DFT results

Task: estimate the HSE06 hybrid DFT result for an ultrathin sheet of Ni5GeS2 [I4/mmm, no. 139] (2-layer slab).
Answer: density of states within about 0.2 eV of the Fermi energy 0.420 states/eV per atom